1. Mn2Rh3Si (Cmmm), (010) surface, 18.9 Å film: HSE06 hybrid DFT calculated bandgap energy 0.00 eV
2. lanthanum bismuth selenide La₃BiSe₂ (P3̄m1), (101̄0) surface plane, 15.2 Å thick film: HSE06 hybrid DFT calculated bandgap energy 0.00 eV